## NiPd₆Ti (space group P4/mmm), neutral v_Pd (site 2 of 2), 32-atom cell, from the pure elements
PBEsol results
remark: doubtful
E_f: 1.75 eV

## GaAuTi₄C₂ (space group P6̄m2)
r²SCAN results
remark: doubtful: the average over energy may be far from the value at the Fermi level itself, and can even change the other way
DOS within ~0.4 eV of E_F: 0.537 states/eV per atom

## TaVO₄(010) surface (space group P2₁/c), 9.4 Å film
HSE06 results
max. atomic spin moment m_s: 1.664 Bohr magnetons

## Zn₂CdPbSe₄(100) surface (space group I4̄), 9.2 Å film
r²SCAN results
specific surface energy: 0.31 J m-2